First-principles data

Mn4Pt2Cu2N (space group P4/mmm, tetragonal) by DFT (r2SCAN) -> ρ_calc 10.76 g/cm3, signed distance to the hull of all other phases (positive above) 50 meV per atom, E_coh per atom 4.58 eV/atom, Fermi-level density of states 0.35 per eV per atom
CuSbTeS (space group Pnma, orthorhombic) by vdW-DF3-opt2 -> ρ_calc 5.75 g/cm3